Computed values

smithsonite (ZnCO3) by mTASK → theoretical difference between the minimum direct gap and the fundamental gap in mTASK 0.92 eV